{"compound": "TiTa₂Si₂C₅", "space_group": "P3m1", "method": "r2SCAN meta-GGA", "average volume per atom [Å^3/atom]": 12.4}
{"compound": "TaVIn", "space_group": "Imma", "method": "r2SCAN meta-GGA", "average volume per atom [Å^3/atom]": 17.3}
{"compound": "Ca₂Pb₃Bi₂O₂", "space_group": "P-4m2", "method": "HSE12s", "average volume per atom [Å^3/atom]": 26.1}
{"compound": "Fe₇Co", "space_group": "R-3m", "method": "SevenNet-l3i5 (machine-learned potential)", "average volume per atom [Å^3/atom]": 11.5}